First-principles data

| compound | symmetry | system | functional | remark | result |
|---|---|---|---|---|---|
| Pd2Au3AgIn3 | #189 | at 2.5 GPa | DFT (r2SCAN) | - | V/N 17.8 Å3/atom |
| Mn2CuIn | F-43m | - | DFT-PBEsol | - | DOS near EF (about ±0.2 eV) 0.598 states/eV per atom; mean magnitude of the group velocity on the Fermi surface 2.895 10⁵ m/s; spin polarization around the Fermi energy -19.28 %; largest local spin magnetic moment μ_spin 3.234 μ_B |
| ZrCuGe | #129 | - | DFT (LDA) | - | optical reflectivity at a wavelength of 589 nm 51.11 %; real refractive index (589 nm) 3.750; extinction coefficient at 589 nm 2.849; real refractive index (193 nm) 1.759; extinction coefficient at 193 nm 2.603 |
| RhPt5 | #65 | - | mBEEF | doubtful: it includes the strain energy of another functional's geometry | formation enthalpy 0.00 eV atom⁻¹ |
| silver metasilicate (Ag2SiO3) | #19 | - | DFT-PBEsol | - | computed minimum direct band gap 0.595 eV |
| FePd4Ni4 | #139 | - | PET-OMat-S (machine-learned potential) | - | V/N 13.1 Å3/atom |
| Cu2GaAlO4 | #164 | +1.6% biaxial (0001) strain at constant perpendicular cell length | DFT (r2SCAN) | - | computed minimum direct band gap 2.471 eV |
| Pb5S3Se2 | #71 | - | DFT-PBEsol | - | V/N 26.8 Å3/atom |
| HfZr3O8 | P1 | -0.75% biaxial strain in the (001) plane | DFT-PBEsol | - | V/N 11.0 Å3/atom |
| Zr2CrIr2CuGa2 | #115 | - | DFT-PBEsol | - | crystallographic density Dx 11.25 g/cm^3; avg. NN distance rNN 2.696 Å; cell parameter a 4.412 Å; c lattice constant 6.232 Å; average nearest-neighbor distance at the 8-coordinate Zr site 2.701 Å |
| AgCu2GaS4 | #31 | -3% [001] uniaxial strain | DFT (r2SCAN) | - | DOS near EF (about ±0.4 eV) 0.678 states/eV per atom; strain energy 5.401 meV per atom; uniaxial stress (tension positive) -2.934 GPa |
| FrAgSnCl2F4 | #5 | under biaxial strain of +1.6% in the (001) plane | DFT-PBEsol | - | V/N 25.7 Å3/atom |